GaN, Mo incorporated on the Ga sublattice (Mo_Ga), charge +2, spin 1/2, about Cs symmetry, nucleus: Ga with 4 N at 1.92 to 2.03 Å, 3.22 Å from the atom with the most spin, mean of 2 alike by r2SCAN on HSE06 geometries (remark: the isotropic part lacks core polarization; in a test radical the isotropic part was over 25% off the all-electron value) → Fermi contact term for ⁶⁹Ga 90.0 MHz, anisotropic part (A∥ − a_iso)/2 of the ⁶⁹Ga hyperfine interaction 4.90 MHz